Simulation summary

Formula, Space group, Theory, Result
podlesnoite (BaCa2(CO3)2F2), -, r2SCAN, field gradient Vzz (Ba) 5.98 ×10²¹ V/m²; field gradient's asymmetry (Ba) 0.30; quadrupole coupling size (Ba) 34.1 MHz; highest NQR line (Ba) 17.3 MHz; field gradient Vzz (Ca) -1.66 ×10²¹ V/m²; field gradient's asymmetry (Ca) 0.53
Y8As3PTe4, R-3m, r²SCAN+rVV10, field gradient Vzz (As) 0.69 ×10²¹ V/m²; field gradient's asymmetry (As) 0.53; quadrupole coupling size (As) 5.17 MHz; highest NQR line (As) 2.71 MHz; field gradient Vzz (P) 0.33 ×10²¹ V/m²; field gradient's asymmetry (P) 0.00
Ni2Pd6Ag, P-6m2, r2SCAN, field gradient Vzz (Ni) 2.32 ×10²¹ V/m²; field gradient's asymmetry (Ni) 0.00; quadrupole coupling size (Ni) 9.09 MHz; highest NQR line (Ni) 4.55 MHz; field gradient Vzz (Ag) -2.10 ×10²¹ V/m²; field gradient's asymmetry (Ag) 0.00
Y4SnSbN, Cmcm, r²SCAN+rVV10, field gradient Vzz (Sn) -4.07 ×10²¹ V/m²; field gradient's asymmetry (Sn) 0.08; field gradient Vzz (Sb) -4.60 ×10²¹ V/m²; field gradient's asymmetry (Sb) 0.11; quadrupole coupling size (Sb) 60.3 MHz; highest NQR line (Sb) 18.1 MHz
KSnAs, P63mc, r²SCAN+rVV10, field gradient Vzz (K) -1.01 ×10²¹ V/m²; field gradient's asymmetry (K) 0.00; quadrupole coupling size (K) 1.47 MHz; highest NQR line (K) 0.735 MHz; field gradient Vzz (Sn) -16.9 ×10²¹ V/m²; field gradient's asymmetry (Sn) 0.00
Lu2Mo3O12, C2/c, r2SCAN, field gradient Vzz (Lu) -2.55 ×10²¹ V/m²; field gradient's asymmetry (Lu) 0.42; quadrupole coupling size (Lu) 215 MHz; highest NQR line (Lu) 45.3 MHz
CaLaPd2Pt6B2, P6/mmm, r2SCAN, field gradient Vzz (Ca) 2.14 ×10²¹ V/m²; field gradient's asymmetry (Ca) 0.00; quadrupole coupling size (Ca) 2.11 MHz; highest NQR line (Ca) 0.452 MHz; field gradient Vzz (La) 11.1 ×10²¹ V/m²; field gradient's asymmetry (La) 0.00
YCuGa2Al, I-4m2, r2SCAN, field gradient Vzz (Y) 3.11 ×10²¹ V/m²; field gradient's asymmetry (Y) 0.00; field gradient Vzz (Cu) -1.65 ×10²¹ V/m²; field gradient's asymmetry (Cu) 0.00; quadrupole coupling size (Cu) 8.75 MHz; highest NQR line (Cu) 4.38 MHz
CuW2Cl10, P-1, r²SCAN+U+rVV10, field gradient Vzz (Cu) -14.4 ×10²¹ V/m²; field gradient's asymmetry (Cu) 0.16; quadrupole coupling size (Cu) 76.6 MHz; highest NQR line (Cu) 38.4 MHz
Zr2Ti3Nb2, C2/m, r2SCAN, field gradient Vzz (Zr) 2.87 ×10²¹ V/m²; field gradient's asymmetry (Zr) 0.71; quadrupole coupling size (Zr) 12.2 MHz; highest NQR line (Zr) 3.39 MHz; field gradient Vzz (Nb) 1.71 ×10²¹ V/m²; field gradient's asymmetry (Nb) 0.85
Na3Al(HPO4)(PO4)(OH), C2/m, r2SCAN, field gradient Vzz (Al) 1.44 ×10²¹ V/m²; field gradient's asymmetry (Al) 0.79; quadrupole coupling size (Al) 5.12 MHz; highest NQR line (Al) 1.40 MHz
KLi2NpBr6, R3, r²SCAN+U, field gradient Vzz (K) 0.83 ×10²¹ V/m²; field gradient's asymmetry (K) 0.00; quadrupole coupling size (K) 1.21 MHz; highest NQR line (K) 0.603 MHz